Crystal  Case  Functional  Remark  Result
amorphous SiO2 with 4.1 Si-CH3 per nm²  etch step (*O)3Si(CH3) + H2O(g) → (*O)3Si(OH) + CH4(g) (H2O replacing CH3), at the Si that starts bonded to O at 1.62, O at 1.64, O at 1.67 and C at 1.85 Å, whose 1.85 Å bond breaks, 1.45 nm² cell  rev-vdW-DF2//r2SCAN+rVV10  r2SCAN+rVV10 missed its lab check on barriers; may include the release of crowding strain; one patch of a glass that a learned potential made; one site of one small amorphous model  activation barrier relative to the adsorbed reactants 2.00 eV; transition-state energy relative to the separated reactants 1.66 eV; reverse barrier from the adsorbed products 3.01 eV
(0001) face of beta-Si3N4 carrying 6.0 NH2 and 6.0 NH groups per square nanometer  etch step (*N)2(*NH)Si(CH3) + H2O(g) → (*N)2Si(CH3)(OH)···*NH2 (H2O adding across the Si-N back bond (to *NH)), 1.50 nm² surface cell  rev-vdW-DF2//r2SCAN+rVV10  r2SCAN+rVV10 missed its lab check on barriers  activation barrier relative to the adsorbed reactants 2.05 eV; transition-state energy relative to the separated reactants 1.59 eV; backward barrier 0.48 eV
Cl-covered Si(111)  reaction SiCl2(g) + Cl* → SiCl3* (insertion in a surface bond) at a surface Si atom, 1.15 nm² surface cell  HSE06-D3(BJ)//r2SCAN+rVV10 with a ωB97M-V cluster correction  not checked against measurements  activation barrier relative to the adsorbed state 1.11 eV; transition-state energy relative to the separated reactants 0.77 eV; reverse activation barrier Ea(rev) 1.45 eV; overall activation energy, largest rise from any state to a later one 1.11 eV
H/4H-SiC(000-1) at a coverage of one H on every surface C site  etch step (*Si)3CH + H2O(g) → (*Si)3C(OH) + H2(g) (H2O replacing H), 0.98 nm² surface cell  RPBE//r2SCAN+rVV10  r2SCAN+rVV10 missed its lab check on barriers; a lower path may exist; on the hexagonally stacked one of this polytype's two terraces  activation barrier relative to the adsorbed reactants 4.51 eV; transition-state energy relative to the separated reactants 4.57 eV; reverse barrier from the adsorbed products 2.99 eV; overall energy barrier (largest increase from any state to a subsequent one, including desorption) 4.57 eV
hydroxylated monoclinic ZrO2(-111) with 4.5 bridging OH nm⁻²  reaction C4H10O3P* + H2 → BuPO3H2 + H* at a full inhibitor layer of butylphosphonic acid (bound by BuPO3H2 + OH* → PC4H10O3* + H2O; 4.5 per nm²), 1.33 nm² supercell  rev-vdW-DF2//r2SCAN+rVV10  r2SCAN+rVV10 missed its lab check on layers' densities and losses; an unconfirmed saddle; the reference surface relaxed to a lower form; the saddle may be that of another motion  activation energy from the adsorbed state 2.67 eV; transition-state energy relative to the separated reactants 2.60 eV
amorphous Al2O3 slab with a surface OH density of 7.2 nm⁻² after a single ligand exchange between Mo(NMe2)4 and O-H* giving O-Mo(NMe2)3* and Me2NH  reaction Mo(NMe2)3* + H2 → MoH(NMe2)2* + HNMe2, 1.11 nm² supercell  r2SCAN+rVV10  not checked against measurements; a spin crossing wasn't calculated; a structure isn't fully relaxed; its electronic state is in doubt; one patch of a glass that a learned potential made; the path was followed in a higher electronic state; the precursor's own reaction is doubtful; the slab has a lower form  activation energy from the adsorbed state 0.62 eV
H-covered diamond(001)-2×1  reaction H(g) + H* → H2(g) (abstraction by a radical) at a surface C atom, 1.01 nm² cell  RPBE//r2SCAN+rVV10  r2SCAN+rVV10 missed its lab check on barriers  activation barrier relative to the adsorbed state 0.11 eV; transition-state energy relative to the separated reactants 0.20 eV; reverse barrier from the adsorbed products 0.33 eV; overall energy barrier including desorption (largest rise from any state to a later one) 0.20 eV
clean Ir(111) surface  reaction SiMe3(NMe2) → C5H14NSi* + H* (by C-H scission; SiMe3(NMe2) = (dimethylamino)trimethylsilane), 1.02 nm² supercell  RPBE//r2SCAN+rVV10  r2SCAN+rVV10 missed its lab check on barriers  activation energy from the adsorbed state 0.74 eV; transition-state energy relative to the separated reactants 1.41 eV